We ran BEEF-vdW on Ga replacing Sn (Ga_Sn) (site 2 of 2) in Sn2MoNbS8 (space group Pmm2) (1 out of 4) and found that its density of electronic states g(E) within roughly 0.4 eV on either side of the Fermi level is 0.558 states/eV per atom. We ran GGA-PBEsol on Ba2PoMnO6 (space group Fm-3m) (remark: not the ground state) and found that its bulk modulus is 151 GPa. We ran HSEsol on PtGeS (space group Pca2_1) and found that its computed energy gap is 1.32 eV. We ran r2SCAN+D3(BJ)-ATM on a neutral Au-on-Pt antisite defect (Au_Pt) in AuPt (space group P4/nmm) (Au-rich limit, 36-atom supercell) and found that its formation energy E_f is 0.07 eV. When a sheet of ordered ReS0.5Te1.5 (space group P-1) (number of layers: 2) is calculated with r2SCAN+D3(BJ), the computed smallest direct gap is 1.171 eV. When BiZr4Y4Sb3 (space group Amm2) is calculated with GGA-PBEsol, the E_form is -0.83 eV/atom. When a sheet of Pt3SeS5 (space group Cm) (1-layer) is calculated with PET-OMat-S+D3(BJ) (machine-learned potential), the E_form is -0.33 eV/atom. When P substituting for S (site 1 of 2) in Ba2CaB2S6 (space group C2/m) (1 in 18) is calculated with optB88-vdW (remark: doubtful: it includes the strain energy of another functional's geometry), the energy of substitution is 2.66 eV. We ran r²SCAN on the (110) surface of CoPtSi (space group F-43m) (5.8 Å film) (remark: doubtful) and found that its work function is 4.74 eV. When GaCd7Mg (space group Fmm2) is calculated with r²SCAN, the density of electronic states g(E) within roughly 0.4 eV on either side of the Fermi level is 0.331 states/eV per atom, the maximum phonon frequency at Γ (simulation cell) is 190.8 cm-1 and the ΔH_mix relative to MgCd8 (I4/mmm) and MgGa8 (I4/mmm) is 10.81 meV/atom. When a (110) film of AlPd (thickness ~10 Å, In replacing the outermost Al atoms) is calculated with HSE06, the computed energy gap is 0.00 eV. When Zn4TiHf15Ge4C8 (space group P3m1) is calculated with r2SCAN+SOC, the density of electronic states g(E) within roughly 0.4 eV on either side of the Fermi level is 0.393 states/eV per atom. We ran WC on CoLa2Ba (space group R3m) and found that its density of electronic states g(E) within roughly 0.4 eV on either side of the Fermi level is 1.012 states/eV per atom. When a neutral Zr-on-Hf antisite defect (Zr_Hf) in ZrHfGe2O8 (space group Pm) (pure-element reservoirs, 48-atom supercell) is calculated with GGA-PBEsol (remark: doubtful: the cell isn't fully relaxed), the formation energy E_f is 0.24 eV. We ran GGA-PBEsol on a (101)-oriented surface of Al4Co5Ti (space group P4/mmm) (8.4-Å-thick slab) and found that its mean nearest-neighbour (NN) spacing is 2.393 Å, its film thickness (nucleus to nucleus) is 7.648 Å and its minimum nearest-neighbour distance is 2.290 Å. When the (100) surface of Ca2AsH (space group P4/nmm) (8.7 Å film) is calculated with HSE03, the ionization potential (IP) is 3.20 eV. We ran PET-MAD-S 1.6+D3(BJ) (machine-learned potential) on Sr3AsSb (space group Pmmn) and found that its bulk modulus is 36 GPa. When Cd replacing Sn (Cd_Sn) in SnNiZr4 (space group P4/mcc) (1 out of 4) is calculated with mBEEF, the density of electronic states g(E) within roughly 0.4 eV on either side of the Fermi level is 1.229 states/eV per atom. We ran SevenNet-0 (machine-learned potential) on a (10-11)-oriented surface of YLaO3 (space group P6/mmm) (8.1-Å-thick slab) and found that its surface energy is 0.56 J m⁻². We ran LDA on a (010) film of Co2Pt2NiAl (about 7 Å thick (on the ordered crystal's own axes), with Ru for the outermost Al) and found that its density of electronic states g(E) within roughly 0.2 eV on either side of the Fermi level is 1.501 states/eV per atom, its spin polarization near the Fermi level is -43.97 % and its highest spin moment of any atom is 1.690 μ_B. When a (110)-oriented surface of Al3Mn4Ta (space group P4/mmm) (6.3-Å-thick slab) is calculated with HISS, the net magnetization is 1.78 Bohr magnetons per atom. We ran GGA-PBEsol on a (010)-oriented surface of Pd4InSb3 (space group Imm2) (5.6-Å-thick slab) (remark: doubtful) and found that its density of electronic states g(E) within roughly 0.2 eV on either side of the Fermi level is 0.891 states/eV per atom. We ran GW (G₀W₀@HSE06) on Mg2CaSbAs (space group P3m1) and found that its computed energy gap is 1.84 eV. We ran GGA-PBEsol on the (010) surface of SrYAuSe3 (space group P21/m) (10.2 Å film) and found that its ionization potential (IP) is 5.21 eV.